Calculated properties

DFT-r2SCAN run on Tl2Pu3TeO12 (C2) finished: Te–O nearest-neighbor distance = 1.91 Å, Pu–O nearest-neighbor distance = 1.98 Å, Tl–O nearest-neighbor distance = 2.71 Å
r2SCAN+rVV10 run on Rb2NpCl4F2 (C2/m) finished: Np–F nearest-neighbor distance = 2.09 Å, Np–Cl nearest-neighbor distance = 2.65 Å, Rb–F nearest-neighbor distance = 2.82 Å
DFT-r2SCAN run on Y6Mg5Au (Cmmm) finished: Y–Au nearest-neighbor distance = 3.14 Å, Y–Mg nearest-neighbor distance = 3.20 Å
r2SCAN+U run on Na2LiCoF6 (I4/m) finished: Co–F nearest-neighbor distance = 1.84 Å, Li–F nearest-neighbor distance = 1.97 Å, Na–F nearest-neighbor distance = 2.37 Å
DFT-r2SCAN run on Zr6C2O3N (C2/m) finished: Zr–C nearest-neighbor distance = 2.25 Å, Zr–N nearest-neighbor distance = 2.26 Å, Zr–O nearest-neighbor distance = 2.37 Å
DFT-r2SCAN run on Ba2AgAu4Sn3 (P-4m2) finished: Au–Sn nearest-neighbor distance = 2.73 Å, Ag–Au nearest-neighbor distance = 2.79 Å, Ba–Ag nearest-neighbor distance = 3.66 Å
r2SCAN+rVV10 run on C13H9AuCl3N (P-1) finished: H–C nearest-neighbor distance = 1.08 Å, N–C nearest-neighbor distance = 1.36 Å, closest C–C contact distance = 1.37 Å, N–Au nearest-neighbor distance = 2.07 Å, Au–Cl nearest-neighbor distance = 2.28 Å
r2SCAN+U run on CrV6Sb3O24 (R3) finished: V–O nearest-neighbor distance = 1.64 Å, Cr–O nearest-neighbor distance = 1.95 Å, Sb–O nearest-neighbor distance = 1.95 Å